Simulation summary

According to PBEsol+SOC, rock-salt InP (space group Fm-3m) (remark: doubtful) has a mean magnitude of the group velocity on the Fermi surface of 7.336 10⁵ m/s.

According to RPBE, rhombohedral PbVN2 (space group R-3m) has a mean magnitude of the group velocity on the Fermi surface of 4.672 10⁵ m/s.

At the PBE+D3(BJ)+SOC level, hexagonal LiPb (space group P-6m2) (remark: doubtful) shows a mean magnitude of the group velocity on the Fermi surface of 10.42 10⁵ m/s.

According to LDA (VWN), rock-salt SnAs (space group Fm-3m) (+2.4% shear strain between [110] and [001]) has a mean magnitude of the group velocity on the Fermi surface of 14.30 10⁵ m/s.

According to DFT (PBE), orthorhombic TaSiCSn (space group Pmm2) (at a pressure of 20 GPa) (remark: doubtful) has a mean magnitude of the group velocity on the Fermi surface of 4.730 10⁵ m/s.

At the DFT (PBE) level, cubic TiCo2Be (space group Fm-3m) shows a mean magnitude of the group velocity on the Fermi surface of 3.154 10⁵ m/s.

According to DFT (PBEsol), zinc-blende manganese mononitride (space group F-43m) (biaxially strained by +1% in the (110) plane) has a mean magnitude of the group velocity on the Fermi surface of 1.423 10⁵ m/s, an E_strain of 0.788 meV per atom and a mean in-plane stress (negative in compression) of 1.254 GPa.

At the LDA+SOC level, hexagonal Be3Ga (space group P-6m2) (remark: doubtful) shows a mean magnitude of the group velocity on the Fermi surface of 11.74 10⁵ m/s.

At the DFT (PBE) level, rhombohedral AgMg (space group R-3m) (remark: doubtful) shows a mean magnitude of the group velocity on the Fermi surface of 11.25 10⁵ m/s.

According to DFT-LDA, cubic AgCuAuSn (space group F-43m) has a mean magnitude of the group velocity on the Fermi surface of 11.20 10⁵ m/s.

According to WC, trigonal Cu3In (space group P-3m1) (at a pressure of 2 GPa) has a mean magnitude of the group velocity on the Fermi surface of 8.880 10⁵ m/s.

At the DFT-LDA level, L11 NiCu shows a mean magnitude of the group velocity on the Fermi surface of 3.687 10⁵ m/s.